Calculated properties

Compound; System; Method; Remark; Thermodynamic threshold energy at 0 K [eV]
gas-phase DEA channel SiCl3(O2CH) + e⁻ → SiCl3 + O2CH⁻; -; r2SCAN-D4//ωB97X-D3(BJ); not checked against measurements; 1.35
gas-phase dissociative ionization e⁻ + AlCpCl2 → AlCl2 + Cp⁺ + 2 e⁻; -; CCSD(T)//ωB97X-D3(BJ); not checked against measurements; 11.82
gas-phase dissociative ionization e⁻ + MoCp(NH2)2 → Mo(NH2)2 + Cp⁺ + 2 e⁻; -; B2GP-PLYP-D3(BJ)//ωB97X-D3(BJ); "not checked against measurements; a ground state's spin is unsure"; 11.75
gas-phase dissociative ionization e⁻ + RuMeCl2 → RuMeCl + Cl⁺ + 2 e⁻; -; CCSD(T)//ωB97X-D3(BJ); "not checked against measurements; a ground state's spin is unsure"; 16.52
GeH2⁻ formation by electron attachment to gas-phase GeH2Br with loss of a neutral bromine atom; -; ωB97M-V//ωB97X-D3(BJ); not checked against measurements; 1.32
gas-phase ion-pair formation e⁻ + Co(CO)(NO)(SMe2) → Co(CO)(NO)⁻ + Me2S⁺ + e⁻; -; B2GP-PLYP-D3(BJ)//ωB97X-D3(BJ); not checked against measurements; 8.55
gas-phase dissociative ionization e⁻ + Hf(MeCp)2(OMe) → Hf(MeCp)2 + OCH3⁺ (rearranged) + 2 e⁻; -; PBE0-D3(BJ)//ωB97X-D3(BJ); "not checked against measurements; a ground state's spin is unsure"; 12.24
gas-phase dissociative ionization e⁻ + Ge(SiMe3)Cl3 → Ge(SiMe3)Cl2⁺ + Cl + 2 e⁻; -; B2GP-PLYP-D3(BJ)//ωB97X-D3(BJ); not checked against measurements; 10.81
gas-phase ion-pair formation e⁻ + TiMeF2 → TiF2⁺ + CH3⁻ + e⁻; -; B2GP-PLYP-D3(BJ)//ωB97X-D3(BJ); not checked against measurements; 10.65
CH2⁺ + CF3 + 2e⁻ fragmentation channel of gas-phase CF3CH2 under electron impact; parent molecule: 2,2,2-trifluoroethyl radical; B2GP-PLYP-D3(BJ)//ωB97X-D3(BJ); not checked against measurements; 14.77
gas-phase DEA channel As(NCO)3 + e⁻ → As(NCO)2 + NCO⁻; -; r2SCAN-D4//ωB97X-D3(BJ); not checked against measurements; -0.20
gas-phase dissociative electron attachment e⁻ + RuEt → Ru + C2H5⁻; -; PBE0-D3(BJ)//ωB97X-D3(BJ); "not checked against measurements; a species has a lower, rearranged form; an atom's spin-orbit lowering may be too small"; 2.44
gas-phase dissociative electron attachment e⁻ + Zr(MeCp)2Me → Zr(MeCp)Me⁻ + MeCp; -; r2SCAN-D4//ωB97X-D3(BJ); "not checked against measurements; a ground state's spin is unsure"; 3.86
gas-phase electron-impact dissociative ionization e + Nb(OH)2 → Nb(OH)⁺ + OH + 2e; -; CCSD(T)//ωB97X-D3(BJ); not checked against measurements; 12.16
the gas-phase dissociative electron attachment e⁻ + ZnClBr → ZnBr + Cl⁻; -; PBE0-D3(BJ)//ωB97X-D3(BJ); not checked against measurements; 0.76
gas-phase dissociative electron attachment e⁻ + Rh(EtCp)(cod) → Rh(cod) + EtCp⁻; cod: 1,5-cyclooctadiene; B2GP-PLYP-D3(BJ)//ωB97X-D3(BJ); not checked against measurements; 2.62
gas-phase dissociative ionization e⁻ + La(OMe) → La⁺ + OCH3 + 2 e⁻; -; PBE0-D3(BJ)//ωB97X-D3(BJ); "not checked against measurements; an atom's spin-orbit lowering may be too small"; 10.22
gas-phase DEA channel AsH(CF3) + e⁻ → AsH + CF3⁻; -; B2GP-PLYP-D3(BJ)//ωB97X-D3(BJ); not checked against measurements; 0.78
the gas-phase dissociative electron attachment e⁻ + Zr(NMe2)(OH)2 → Zr(OH)2 + NMe2⁻; -; ωB97M-V//ωB97X-D3(BJ); "not checked against measurements; a ground state's spin is unsure"; 3.58
gas-phase ion-pair formation e⁻ + SiCl3(OMe) → SiCl3⁻ + OCH3⁺ (rearranged) + e⁻; -; B2GP-PLYP-D3(BJ)//ωB97X-D3(BJ); not checked against measurements; 9.34
the gas-phase dissociative electron attachment e⁻ + TiCl3(acac) → TiCl3 + acac⁻; acac: acetylacetonato; B2GP-PLYP-D3(BJ)//ωB97X-D3(BJ); not checked against measurements; 1.30
gas-phase dissociative electron attachment e⁻ + SiMe2I → SiMe2 + I⁻; -; r2SCAN-D4//ωB97X-D3(BJ); not checked against measurements; -0.33
gas-phase dissociative electron attachment e⁻ + (CH2SiH2)2 → C2H7Si2⁻ (SMILES [CH]1[SiH2]C[SiH2]1) + H; parent molecule: 1,3-disilacyclobutane; CCSD(T)//ωB97X-D3(BJ); not checked against measurements; 2.34
gas-phase DI channel e⁻ + TeO2F → 2e⁻ + TeOF⁺ + O; -; ωB97M-V//ωB97X-D3(BJ); not checked against measurements; 11.92
gas-phase dissociative electron attachment e⁻ + AlH2(nBu) → AlH2⁻ + nBu; -; r2SCAN-D4//ωB97X-D3(BJ); not checked against measurements; 2.10
dissociative electron ionisation of an isolated HfCl2Br2 molecule giving neutral HfClBr2, Cl⁺ and 2 outgoing electrons; -; B2GP-PLYP-D3(BJ)//ωB97X-D3(BJ); not checked against measurements; 18.15
CrO2 + O⁻ channel of DEA to gaseous CrO3; -; r2SCAN-D4//ωB97X-D3(BJ); "not checked against measurements; the double hybrid and the other functionals disagree"; 3.52
gas-phase dissociative electron attachment e⁻ + HfI(NMe2) → Hf(NMe2) + I⁻; -; r2SCAN-D4//ωB97X-D3(BJ); not checked against measurements; 0.79
gas-phase dissociative electron attachment e⁻ + SiMe3(dmae) → SiMe2(dmae) + CH3⁻; dmae: 2-dimethylaminoethoxo; ωB97M-V//ωB97X-D3(BJ); not checked against measurements; 3.97
gas-phase ion-pair formation e⁻ + TeMe(NHMe) → TeMe⁻ + NHMe⁺ (rearranged) + e⁻; -; ωB97M-V//ωB97X-D3(BJ); not checked against measurements; 6.22
electron-attachment-induced dissociation of gaseous SBr into S⁻ and a neutral bromine atom; -; PBE0-D3(BJ)//ωB97X-D3(BJ); not checked against measurements; 0.57
dissociative electron ionisation of an isolated WOCl3 molecule giving neutral WOCl2, Cl⁺ and 2 outgoing electrons; -; ωB97M-V//ωB97X-D3(BJ); "not checked against measurements; a ground state's spin is unsure"; 16.73